First-principles data

Q: What does DFT (PBEsol) give for random substitution of tungsten by niobium in tungsten (Im-3m, cubic) (6.0 defects per 100 lattice sites)?
A: The typical dNN(Nb–Nb) is 3.24 Å, the typical dNN(Nb→W) is 2.73 Å and the typical dNN(W–W) is 2.71 Å.